Simulation summary

- bare W(100) slab, one impact of a neutral 25 eV He atom, incident along the normal, on a line that passes 1.36 Å from W at the top and 1.23 Å from W 1.5 Å below the top, slab at 0 K, at the moment of the greatest force on the projectile: r2SCAN molecular dynamics (remark: one trajectory, not a mean) net force on the projectile 52.2 eV/Å, internuclear distance between the projectile and the closest W atom 1.12 Å, projectile KE 8.16 eV